First-principles data

When orthorhombic C2 Mo1 Y1 [Pnma] (r2SCAN-relaxed structure, b < a < c) is calculated with HSE06 + Boltzmann transport with a constant relaxation time (remark: the same calculation in r2SCAN missed its lab check on Hall coefficients for a constant mean free path; the mean Hall coefficient's sign depends on the scattering that is assumed), the normal Hall coefficient at 295 K (low field along a, negative for n-type conduction) is 4.86 ×10⁻¹⁰ m³/C, the ordinary Hall effect (OHE) coefficient in a weak b-axis magnetic field at 295 K (negative for electrons) is -2.63 ×10⁻¹⁰ m³/C, the initial slope dρ_H/dB of the ordinary Hall resistivity at 295 K for B ∥ c (negative if electron-like) is 6.98 ×10⁻¹⁰ m³/C and the orientationally averaged weak-field ordinary Hall coefficient at 295 K is 3.07 ×10⁻¹⁰ m³/C.
We ran HSE06 ΔSCF on a Zr atom (bonded to 7 O at 1.99 to 2.53 Å; 1.1 Å into the orthorhombic Hf0.5Zr0.5O2 from the interface) in a stack of o-Hf$_{0.5}$Zr$_{0.5}$O$_2$(100)/a-Al$_2$O$_3$ heterostructure (remark: atoms' shifts narrowly missed their lab check; one small model of the interface; the alloy is an ordered stand-in) and found that its Zr 3d core-level shift (CLS) from the average BE inside the orthorhombic Hf$_{0.5}$Zr$_{0.5}$O$_2$ layer is -0.06 eV.
When an O atom (neighbours Ga at 1.87 Å (which has 4 O), In at 2.02 Å (4 O), Zn at 2.17 Å (4 O); 1.84 Å from the defect) at an O vacancy (charge +2; the missing O was bonded to 1 In, 2 Ga and 1 Zn; nearest metals Ga at 1.9 Å, Ga at 2.0 Å, Zn at 2.1 Å, In at 2.5 Å and Zn at 3.7 Å) in InGaZnO$_4$ in a low-density amorphous state at 5.24 g/cm³ is calculated with HSE06 on r2SCAN geometries (remark: such values missed their lab check; a learned potential made the glass; includes a lasting rearrangement of the glass; the sign means little, as η is near 1), the oxygen-17 quadrupolar coupling C_Q is 5.79 MHz and the η (EFG) is 0.96.
We ran DD-RSH-CAM on Re incorporated on the Ti sublattice in anatase TiO$_2$ [I4$_1$/amd] (remark: spin-orbit coupling matters here, and is left out; less sure for a partly filled d or f shell) and found that its (3+/2+) thermodynamic transition level above the valence band edge is 2.63 eV, its (3+/2+) thermodynamic transition level below the conduction band edge is 2.03 eV, its (2+/+) thermodynamic transition level above the valence band edge is 3.03 eV, its (2+/+) thermodynamic transition level below the conduction band edge is 1.63 eV, its (+/0) thermodynamic transition level above the valence band edge is 3.40 eV and its (+/0) thermodynamic transition level below the conduction band edge is 1.26 eV.
We ran PBEsol + Landauer transport on Ir-site Al at a CsCl-type IrAl asymmetrical GB (Σ75, (3 $\bar{4}$ 0)/(2 $\bar{1}$1 10), 52.2°) (most stable configuration found, antisite areal density 2.98 nm⁻²) (remark: the same calculation in r2SCAN missed its lab check on pure metals' clean boundaries; includes any change in the boundary's own structure; a lower structure may exist; may not be converged) and found that its solute-induced increase in specific grain boundary resistance is -0.31 fΩ m².
When trifluoroacetylacetone (enol) adsorbed on hydroxylated monoclinic ZrO2(-111), with 4.5 bridging OH per nm² (not dissociated, surface concentration 0.75E14 cm-2) is calculated with ωB97M-V//r2SCAN+rVV10 (remark: not checked against measurements; at best metastable, as a reacted form is lower in r2SCAN+rVV10; a bond of the surface opens), the adsorption energy, negative when adsorption is favourable is -1.87 eV.
We ran HSE06 on r2SCAN+rVV10 geometries on tetragonal (P42/nmc) Hf$_{0.5}$Zr$_{0.5}$O$_2$:Be with Be at a cation-site fraction of 6.25% and compensating V_O at an O-site fraction of 3.12% (cell and ions relaxed to zero stress, single Hf$_{15}$Zr$_{15}$Be$_2$O$_{62}$ SQS cell) (remark: not checked against measurements) and found that its computed band-gap energy (counting any defect levels) is 5.75 eV.
We ran PBEsol on r2SCAN geometries on Ag_i in amorphous Ti$_{47}$N$_{33}$O$_{20}$ (geometry-optimized from the largest cavities, site average) (remark: not checked against measurements; a learned potential made the glass) and found that its solution energy referenced to bulk Ag is 2.23 eV.
We ran transition-state theory on optB88-vdW//r2SCAN+rVV10 on the reaction HfCpCl3 → Hf(C5H5)Cl2* + Cl* (HfCpCl3 = trichloro(cyclopentadienyl)hafnium) at a full inhibitor layer of aniline (bound by aniline → C6H6N* + ½ H2; 1.9 per nm²), less one molecule per cell, on clean Ru(0001) (A = 1.57 nm², P = 10 Pa) (remark: not checked against measurements; an unconfirmed saddle; with estimated vibrations) and found that its lg(k$_{rev}$/s⁻¹), T = 250 °C is 9.7 and its log10 of the one-way (forward) rate per site in s⁻¹ at 250 °C, with no reverse reaction is 4.1.
When Hf(OiPr)4 adsorbed on α-cristobalite SiO2(101) with 2.4 OSiMe3 and 2.4 OH per nm² (coverage 0.61 per nm², intact) is calculated with r2SCAN+rVV10 (remark: one of several forms of this termination), the shortest non-bonded adsorbate Hf to surface H distance is 3.08 Å and the maximum change in Hf–O bond length upon adsorption is 0.024 Å.
We ran r2SCAN-D4//ωB97X-D3(BJ) on the gas-phase dissociative electron attachment e⁻ + SnCl3 → SnCl2⁻ + Cl (remark: not checked against measurements) and found that its thermodynamic threshold (T = 0 K) is 0.36 eV.
We ran PBE0-D3(BJ) on the gas-phase reaction AsH2Cl → AsH + HCl (remark: not checked against measurements; the products need a change of spin) and found that its enthalpy of activation at 298 K (one step) is 221.9 kJ mol⁻¹ and its activation entropy ΔS‡ at T = 298 K and p = 1 bar for a single step is 13 J/(mol K).
We ran r2SCAN on r2SCAN+rVV10 geometries on reacted Sn(NMe2)4 (split into C2H6NSn (on Si and Ti), 2 × C2H6N (on Ti) and C2H6N (on Si)) on pristine C54 TiSi$_2$(001) (coverage = 0.64/nm2) (remark: the thin slab distorts; the surface is metastable, as it has a lower form; other products may be lower) and found that its electron work function (EWF) with adsorbate is 3.29 eV.
We ran HSE06 on r2SCAN+rVV10 geometries on a free-standing Hf$_{0.5}$Zr$_{0.5}$O$_2$ slab (parent phase: polar orthorhombic Pca21, orientation: (001), cation layers: 6) (polar axis: c, cation order: alternating Hf/Zr planes, HF uptake per face: 1 per 26 Å² cell, face labels: by as-cut polarization) (remark: not checked against measurements; the film left that phase as it relaxed, and what it became depends on the search; sensitive to the arrangement of H; the k-mesh can miss a band edge) and found that its ionization potential (IP) on the positive-polarization side is 8.97 eV, its IP (P⁻ surface) is 8.98 eV, its electron affinity of the positive polar surface is 3.54 eV, its EA of the negatively polarized surface is 3.54 eV and its computed band-gap energy (counting any surface states) is 5.44 eV.
When the OH adlayer on the Si-terminated TiSi(210) surface (b < c < a) (lateral cell area: 0.97 nm²) is calculated with optB88-vdW//rev-vdW-DF2 (remark: not checked against measurements; at best metastable in rev-vdW-DF2), the E$_{form}$ per adsorbate (mean, 8.2 nm⁻², reference states H$_2$O(g), H$_2$(g)) is -1.00 eV and the E$_{form}$ per adsorbate (mean, 10.3 nm⁻², reference states H$_2$O(g), H$_2$(g)) is -0.96 eV.
When incorporated water (one molecule, as H2O or two hydroxyls) in amorphous In-Ga-Zn-O with [In]:[Ga]:[Zn] = 4:1:1 (at a site beside a void where it rests at charge 0 as two hydroxyls, with O bonded to In at 2.17 Å, In at 2.22 Å, In at 2.26 Å, and O bonded to In at 2.24 Å, In at 2.24 Å, Fermi level at the conduction band minimum, against water vapour) is calculated with r²SCAN (remark: a learned potential made the glass; not checked against measurements, and a related check on crystals missed; without dispersion; one site in one model; includes a lasting rearrangement of the glass), the formation energy at charge 0 is -1.65 eV.
We ran one-shot HSE06 on r2SCAN+rVV10 orbitals and geometries on a free-standing β-Ga$_2$O$_3$ ($\bar{2}$01) slab (C2/m phase) with 6 cation layers (Miller indices referred to a 12.2 × 3.0 × 5.8 Å cell, 2×1 surface cell, 4 HF adsorbed per 45 Å² cell on each surface) (remark: not checked against measurements; sensitive to the arrangement of H; the k-mesh can miss a band edge) and found that its bulk-referenced electron affinity (average of the two surfaces) is 3.55 eV.
When the gas-phase ligand exchange Ru(Me-amd)2(CO)2 + Al(CH3)3 → Ru(Me-amd)(CH3)(CO)2 + Al(Me-amd)(CH3)2 (Me-amd: N,N'-dimethylacetamidinate) is calculated with ωB97X-D3(BJ), the TS entropy at 298 K and 1 bar relative to separated reactants (singlet pathway, step 2 of 2) is -236.3 J/(mol K) and the ZPE(TS) − ΣZPE(separated reactants) for step 2 of 2 on the singlet path is 13.5 kJ mol⁻¹.
When interstitial O in amorphous In-Ga-Zn oxide (In:Ga:Zn = 5:1:6) (at a site where it rests at charge 0 as a peroxide ion, with O bonded to Zn at 2.05 Å, Zn at 2.16 Å, In at 2.22 Å, and O bonded to Zn at 1.94 Å, Zn at 2.24 Å, In at 2.32 Å, Zn at 2.46 Å) is calculated with DD-PBE0 (remark: a learned potential made the glass; not checked against measurements, and a related check on crystals missed; a single hole may be bound too weakly; one site in one model), the (0/-) thermodynamic transition level below the conduction band edge is 0.50 eV, the (-/2-) thermodynamic transition level below the conduction band edge is 1.51 eV, the (0/-) thermodynamic transition level above the valence band edge is 2.35 eV and the (-/2-) thermodynamic transition level above the valence band edge is 1.34 eV.
When an O atom (bonded to 4 In at 2.23 to 2.26 Å) in In$_2$O$_3$ in the amorphous phase (quenched sample no. 4, free of defects) is calculated with r²SCAN (remark: such values missed their lab check; a learned potential made the glass), the oxygen-17 quadrupolar coupling C_Q is -1.96 MHz and the η (EFG) is 0.75.
When a shorted capacitor of tetragonal (P4mm) KNbO3 (001) between Al(001) electrodes (16 cation planes thick, ending in NbO2 below and KO above, fcc Al strained to fit the film, abrupt single-domain model, polarized toward the top interface) is calculated with r2SCAN+rVV10 (remark: not checked against measurements; an electrode reconstructed; carriers spilled into the film in r2SCAN+rVV10, so barriers and fields reflect a pinned band edge, not the interface), the OOP polarization at E = 0 for the atomic configuration at the center of the film is 29.9 μC/cm².
We ran scalar-relativistic ωB97M-V on a single gas-phase pair of neutral H and Se atoms (lowest state identified, atoms colliding head-on, vs. initial relative kinetic energy) (remark: not checked against measurements) and found that its distance of closest approach at 1000 eV is 0.1685 Å and its distance of closest approach at 3000 eV is 0.0873 Å.
We ran r²SCAN on GaN:Ca,Ge (16.7 and 16.7 cat%, respectively), layered hexagonal structure with the layers fixed flat (cell and ions relaxed to zero stress, single Ga$_{32}$Ca$_8$Ge$_8$N$_{48}$ SQS cell) (remark: not checked against measurements) and found that its lattice constant a is 3.425 Å and its lattice parameter c is 4.668 Å.
When a free-standing 0.54 nm thick (010) film of PtSi [Pnma] (3 atomic layers, 300 K, current along [100]) is calculated with PBEsol on rescaled r2SCAN geometries (remark: not checked against measurements), the Sharvin conductance per unit width with E$_F$ shifted by -0.2 eV is 4.71 G₀/nm, the Sharvin conductance per unit width with E$_F$ shifted by -0.1 eV is 4.06 G₀/nm, the Sharvin conductance per unit width with E$_F$ shifted by +0.1 eV is 3.53 G₀/nm and the Sharvin conductance per unit width with E$_F$ shifted by +0.2 eV is 3.68 G₀/nm.
When the mean line of the regular O atoms 3 to 5.5 Å from the metal in the monoclinic HfO2(010) in a stack of MIM structure with a monoclinic HfO$_2$(010) dielectric, TiN(001) electrodes and 3.7 × 10¹⁴ cm⁻² of excess O is calculated with PBEsol ΔSCF on r2SCAN geometries (remark: one small model of the interface; the oxide's binding energies are probably too high), the Fermi-level-referenced O 1s binding energy (calibrated with one measured line) is 530.91 eV.
When Cu incorporated on the Mg sublattice in Mg1 O1 (charge state -1, free-carrier scattering neglected, defect concentration 1 × 10²⁰ cm⁻³) is calculated with HSE06 (partly with r2SCAN force constants) + T-matrix and Boltzmann transport (remark: the same calculation in r2SCAN missed its lab check on dopants that give free carriers; the defect's scattering is probably a little low), the mean phonon relaxation rate due to defect scattering at 2 THz is 1.3 ns⁻¹, the mean phonon relaxation rate due to defect scattering at 3 THz is 180 ns⁻¹, the mean phonon relaxation rate due to defect scattering at 4 THz is 53 ns⁻¹, the mean phonon relaxation rate due to defect scattering at 6 THz is 28 ns⁻¹, the mean phonon relaxation rate due to defect scattering at 8 THz is 65 ns⁻¹ and the mean phonon relaxation rate due to defect scattering at 12 THz is 98 ns⁻¹.
When the Y interstitial in Si (ground-state structure at each charge state q) is calculated with r²SCAN, the relaxation volume (charge state +3, electron reservoir at the VBM) is 28.5 Å³, the defect relaxation volume in charge state +3 at E$_F$ = E$_{CBM}$ is 20.0 Å³, the dΔE_f/dε for (001) in-plane biaxial strain (positive in tension), q = +3, ε$_F$ = 0 at the VBM is -218 meV/% and the strain derivative of the defect formation energy under uniaxial tension along [110], charge state +3, Fermi level at the VBM is -102 meV/%.
When the reaction H(g) + Cl* → HCl(g) (abstraction by a radical) at a surface Si atom on Cl-covered Si(001)-2×1, with one P atom just under the site (2.36 nm² cell) is calculated with r2SCAN+rVV10, the transition-state interatomic distance of the H–Cl bond made in the reaction is 1.71 Å, the R(Si-Cl) in the transition-state geometry, bond broken is 2.20 Å and the minimum possible magnitude of the imaginary frequency at the saddle point is 888 1/cm.
We ran r²SCAN on N impurity at the coincidence interface of (111)-oriented Ir and (0001)-oriented Ti (one impurity atom per 1.02 nm², near-coincidence match of 16:13 surface cells, in-plane rotation 13.9°, misfit accommodated by straining the titanium 2.7% and 2.7%) (remark: not checked against measurements; an idealized interface, with no sites tried inside the Ti; the interface's composition is only metastable; a lower structure may exist; the conductor would break within itself first) and found that its fracture-surface segregation energy of an interstitial solute relative to bulk Ir, solute on the Ir side (negative if bound) is -3.08 eV.
We ran rev-vdW-DF2 on the CH$_3$CH(CH$_3$)NC(CH$_3$)NC(CH$_2$)CH$_2$ adsorbate on Cu(111) and found that its net Bader charge of the adsorbate is -0.71 e, its adsorbate-induced work function change, one adsorbate per 1.41 nm² is -1.15 eV and its harmonic ν$_{max}$ of the adsorbate is 3111 1/cm.
We ran binary-encounter-Bethe (BEB) theory on Hartree-Fock orbitals with an ωB97M-V threshold on gaseous NbF4(NCO) (name: tetrafluoro(isocyanato)niobium) (remark: not checked against measurements; Hartree-Fock's electronic state may differ from DFT's) and found that its ⟨σ$_{ion}$ v⟩ for Maxwellian electrons at kT_e = 2 eV is 3.2e-17 m³/s, its ⟨σ$_{ion}$ v⟩ for Maxwellian electrons at kT_e = 3 eV is 4.5e-16 m³/s, its ⟨σ$_{ion}$ v⟩ for Maxwellian electrons at kT_e = 5 eV is 4.9e-15 m³/s and its ⟨σ$_{ion}$ v⟩ for Maxwellian electrons at kT_e = 10 eV is 4e-14 m³/s.
We ran harmonic transition-state theory on r2SCAN+rVV10//rev-vdW-DF2 on AlClI* → AlCl* + I* on the Al-terminated Al$_3$Ti(110) surface (remark: the same calculation in rev-vdW-DF2 missed its lab check on barriers) and found that its log10(k$_f$/s⁻¹) at 200 °C is 10.4, its log10(k$_f$/s⁻¹) at 300 °C is 10.8, its log10(k$_f$/s⁻¹) at 400 °C is 11.0 and its log10 of the reverse rate constant in s⁻¹ at 300 °C, per site at unit coverages is 12.4.